Q: What does DFT-PBE give for the V_N^0 defect (next to 2 Si) in rhombohedral Hf3Si3N8 (#146) (28-atom cell, from the pure elements)?
A: The ΔEf is 3.57 eV.